Calculated properties

[DD-PBE0 on HSE06 geometries] monoclinic ZrO2 (P21/c), Be on Zr's site, charge -1, spin 1/2, about C1 symmetry, nucleus: Zr with 7 O at 2.04 to 2.27 Å, 2.27 Å from the atom with the most spin (remark: this charge is never the stable one; the isotropic part is numerically unsure by about 3 MHz; the isotropic part lacks core polarization): isotropic ⁹¹Zr HFCC = 6.19 MHz
[HSE06 hybrid DFT] ordered Hf0.5Zr0.5O2 (Pc, #7), substitutional Sc impurity at the Hf site paired with a substitutional F impurity at the O site, polar orthorhombic phase, Hf and Zr in alternate (001) planes, charge -1, spin 1/2, on the O site with 2 Hf and 1 Zr at a mean 2.11 Å, about C1 symmetry, nucleus: Zr with 7 O at 2.02 to 2.30 Å, 3.52 Å from the atom with the most spin (remark: hardly checked against measurements for such a metal; much of the isotropic part may be the PAW potential's error; the isotropic part is numerically unsure by about 3 MHz; the orbital term is left out, and may be large; the isotropic part lacks core polarization): isotropic ⁹¹Zr HFCC = -7.90 MHz